Formula & Symmetry & Theory & Remark & Polycrystalline longitudinal sound velocity [km/s] & v_t (polycrystal) [km/s] & θ_D from elastic constants [K] \\
\hline
nickel digermanide & No. 58 & GGA-PBEsol & - & 5.247 & 2.877 & 386.4 \\
Co4RhTa & No. 216 & PET-OMat-S (machine-learned potential) & - & 5.208 & 2.667 & 384.4 \\
Ag4BaLa & No. 216 & PET-OMat-S (machine-learned potential) & - & 2.613 & 0.888 & 102.4 \\
CoCu4In & No. 216 & r²SCAN & not the ground state; doubtful & 4.073 & 1.134 & 162.4 \\
ordered Lu2Pt2Al0.5Ga0.5 & No. 12 & GGA-PBEsol & - & 3.801 & 1.867 & 232.5 \\
Sc6Al2O & Fm-3m & SevenNet-0 (machine-learned potential) & - & 6.658 & 3.304 & 416.5 \\
AuBrCs2 & No. 225 & PET-MAD-S 1.6 (machine-learned potential) & - & 2.097 & 1.210 & 117.0 \\
AgInZr & No. 216 & GGA-PBEsol & - & 4.524 & 2.352 & 279.7 \\
MgTaZr & No. 67 & GGA-PBEsol & - & 4.037 & 2.042 & 249.8 \\
Mo5Ta & No. 12 & GGA-PBEsol & - & 6.065 & 3.213 & 427.3 \\
AgAuMgTi & No. 216 & PET-MAD-S 1.6 (machine-learned potential) & - & 3.888 & 1.921 & 248.3 \\
CoMgSb & F-43m & MACE-MPA-0 (machine-learned potential) & - & 4.496 & 2.436 & 304.7 \\